Compound & Space group & System & Method & Result \\
\hline
intermetallic MnFePtCo$_5$ & Pmmm, #47 & -1% uniaxial strain along [010] & PBEsol & near-Fermi-level density of states (DOS, window half-width ≈ 0.2 eV) 1.251 states/eV per atom; near-E$_F$ spin polarization -38.00 %; largest local spin magnetic moment μ$_{spin}$ 2.936 μB \\
PbSi$_4$CGe$_4$ & R3m, #160 & at 6 GPa & rev-vdW-DF2 & near-Fermi-level density of states (DOS, window half-width ≈ 0.2 eV) 0.235 states/eV per atom \\
antiperovskite AlGd$_3$C & - & -0.5% biaxial strain in the (001) plane & LDA & near-Fermi-level density of states (DOS, window half-width ≈ 0.2 eV) 0.530 states/eV per atom; near-E$_F$ spin polarization -16.51 %; largest local spin magnetic moment μ$_{spin}$ 6.954 μB \\
Nb$_2$CSi & Pmmn, #59 & at 8 GPa & r²SCAN & near-Fermi-level density of states (DOS, window half-width ≈ 0.2 eV) 0.496 states/eV per atom \\
intermetallic Fe$_6$PtCo & P4/mmm, #123 & +3% biaxial strain in the (110) plane & MS2 & near-Fermi-level density of states (DOS, window half-width ≈ 0.2 eV) 0.491 states/eV per atom; near-E$_F$ spin polarization -38.77 %; largest local spin magnetic moment μ$_{spin}$ 2.861 μB \\
AuSbSn$_2$ & P$\bar{3}$m1, #164 & - & vdW-DF-cx & near-Fermi-level density of states (DOS, window half-width ≈ 0.2 eV) 0.461 states/eV per atom \\
monoclinic BiBaO$_3$ & C2/m, #12 & - & PBEsol & near-Fermi-level density of states (DOS, window half-width ≈ 0.2 eV) 0.033 states/eV per atom \\
intermetallic LiAg & Cmcm, #63 & - & PW91 & near-Fermi-level density of states (DOS, window half-width ≈ 0.2 eV) 0.276 states/eV per atom; mean Fermi speed 9.518 10⁵ m/s \\
iron nickel phosphide Fe$_3$NiP$_4$ & Cm, #8 & - & PBE & near-Fermi-level density of states (DOS, window half-width ≈ 0.2 eV) 0.539 states/eV per atom; near-E$_F$ spin polarization -41.43 %; largest local spin magnetic moment μ$_{spin}$ 0.799 μB \\
manganese niobium phosphide MnNbP$_2$ & P$\bar{3}$m1, #164 & - & PW91 & near-Fermi-level density of states (DOS, window half-width ≈ 0.2 eV) 0.603 states/eV per atom; mean Fermi speed 2.994 10⁵ m/s; near-E$_F$ spin polarization -10.00 %; largest local spin magnetic moment μ$_{spin}$ 1.940 μB \\
indium oxide In$_2$O & Pn$\bar{3}$m, #224 & - & PBEsol & near-Fermi-level density of states (DOS, window half-width ≈ 0.2 eV) 0.509 states/eV per atom; second-order elastic constant C$_{11}$ 75.47 GPa; second-order elastic constant C$_{12}$ 47.90 GPa; second-order elastic constant C$_{44}$ -8.54 GPa \\
intermetallic TaLi$_2$ & Cmmm, #65 & - & PBE & near-Fermi-level density of states (DOS, window half-width ≈ 0.2 eV) 0.529 states/eV per atom \\